Computed values

triclinic GeSi7 (space group #1), neutral native germanium interstitial, 32-atom host supercell by PBEsol -> maximum atomic displacement in the host lattice 0.180 Å
monoclinic YPt3P (space group #6), neutral vacant platinum site (12-fold site), 30-atom host supercell by r²SCAN -> maximum atomic displacement in the host lattice 0.129 Å
rhombohedral In2GaP3 (space group #146), neutral vacant gallium site (site 1 of 2), 24-atom host supercell by r²SCAN -> maximum atomic displacement in the host lattice 0.265 Å
MnGaAl (space group P42/mmc), neutral H interstitial, 24-atom cell by r²SCAN -> maximum atomic displacement in the host lattice 0.162 Å